Simulation summary

A neutral Sc vacancy (site 4 of 6) in YSc6InN8 (R3m) (48-atom cell) was studied in HSE (remark: doubtful: the moment doesn't fit the electron count, so bands are partly filled on this k-mesh), where its calculated largest gap near E_F equals 1.259 eV, its calculated electronic gap between occupied and empty levels equals 0.000 eV, its net spin magnetization integrated over the cell equals 2.5 μB and its largest atomic spin magnetic moment equals 0.480 μB.

Within ωB97X, zinc-blende cadmium selenide is found to have a calculated largest gap near E_F of 5.432 eV and a calculated electronic gap between occupied and empty levels of 5.432 eV. Measurements on it find a band gap of 1.7 eV (zincblende, 300 K).

A Zr substitutional on vanadium in V4Co5Sb5 (I-4, no. 82) (sublattice concentration 1/8) was studied in LDA, where its calculated largest gap near E_F equals 0.548 eV and its calculated electronic gap between occupied and empty levels equals 0.000 eV.

A Sb substitutional on P (site 3 of 4) in Au3SnP7 (P2_1/m, no. 11) (sublattice concentration 1/28) was studied in PBEsol0 (remark: doubtful), where its calculated largest gap near E_F equals 0.970 eV and its calculated electronic gap between occupied and empty levels equals 0.970 eV.

Y3Sc3In2N8 (Pm, no. 6) was studied in vdW-DF3-opt1, where its calculated largest gap near E_F equals 0.515 eV and its calculated electronic gap between occupied and empty levels equals 0.515 eV.

A neutral missing As atom (site 3 of 4) in Al3PAs2 (Pm, no. 6) (supercell size: 48 atoms) was studied in DD-PBE0, where its calculated largest gap near E_F equals 0.945 eV, its calculated electronic gap between occupied and empty levels equals 0.728 eV, its net spin magnetization integrated over the cell equals 1 μB and its largest atomic spin magnetic moment equals 0.067 μB.

Within HSE06+D3(BJ), a neutral missing Se atom (site 2 of 2) in TaSe2H (R3m, no. 160) (supercell size: 28 atoms) is found to have a calculated largest gap near E_F of 1.197 eV and a calculated electronic gap between occupied and empty levels of 1.197 eV.

Within HISS, Sb substituting for Se in CdHg2S2Se (C2) (1 in 4) is found to have a calculated largest gap near E_F of 0.617 eV, a calculated electronic gap between occupied and empty levels of 0.617 eV, a net spin magnetization integrated over the cell of 1 μB and a largest atomic spin magnetic moment of 0.333 μB.

A neutral missing Cs atom in Cs2ZrCl4Br2 (C2/m, no. 12) (supercell size: 36 atoms) was studied in vdW-DF-C09, where its calculated largest gap near E_F equals 3.068 eV and its calculated electronic gap between occupied and empty levels equals 0.000 eV.

A Cd substitutional on Ta (3-fold site) in hexagonal perovskite Ba5Ta4O15 (sublattice concentration 1/4) was studied in GW (G0W0@HSE06) (remark: doubtful), where its calculated largest gap near E_F equals 2.248 eV. Measurements on Ba5Ta4O15 (P-3m1) find a band gap of 4.06 eV (undoped).

K2NaCoN6O12 (Fm-3) was studied in PBEsol+U, where its calculated largest gap near E_F equals 2.651 eV and its calculated electronic gap between occupied and empty levels equals 2.651 eV.

Within HSE, a neutral Se vacancy (site 6 of 7) in a sheet of V2Pt3S3Se7 (30-atom cell) is found to have a calculated largest gap near E_F of 0.543 eV, a calculated electronic gap between occupied and empty levels of 0.543 eV, a net spin magnetization integrated over the cell of 4 μB and a largest atomic spin magnetic moment of 1.349 μB.

Within LDA, a neutral Se vacancy (site 1 of 2) in Zn4SSe2Te (I-4) (32-atom cell) is found to have a calculated largest gap near E_F of 1.002 eV and a calculated electronic gap between occupied and empty levels of 1.002 eV.

A Hf substitutional on Ti in TiSi2C3 (P3m1, no. 156) (sublattice concentration 1/9) was studied in HSE, where its calculated largest gap near E_F equals 1.884 eV and its calculated electronic gap between occupied and empty levels equals 1.884 eV.

An Ag substitutional on Pd in KNaPdSe2 (Cmc2_1, no. 36) (sublattice concentration 1/6) was studied in PBE0 (remark: doubtful), where its calculated largest gap near E_F equals 1.469 eV.

Within DD-RSH-CAM, a vanadium substitutional on Ge in half-Heusler TiPtGe (V doping level: 12.5%) is found to have a calculated largest gap near E_F of 1.049 eV, a calculated electronic gap between occupied and empty levels of 0.000 eV, a net spin magnetization integrated over the cell of 1 μB and a largest atomic spin magnetic moment of 1.922 μB.